Simulation summary

crystal  space group  case  theory  work function Φ [eV]
Al₅Ni₂RuTi₂  P4/mmm, No. 123  (101) face, t_film = 11.4 Å  PBEsol  4.0